First-principles data

GeO$_2$ on (110)-oriented Ge, mean line of the regular Ge atoms inside the amorphous GeO2 in a stack; PBEsol on HSE06 geometries (remark: one small model of the interface); standard deviation over atoms of the initial-state Ge 2p shift: 0.07 eV